## third transition state for In–P bond cleavage in In(OH)₂(H₂O)-PH₂ (InP cluster model) by HF in water, 4 further explicit waters, etchant at 1 mol/L, a path on which the metal first binds the new group; at this point: In-P breaks
B3LYP-D4/C-PCM results
distance between the central In and the leaving P: 3.693 angstrom
magnitude of the unstable-mode frequency: 64 cm^-1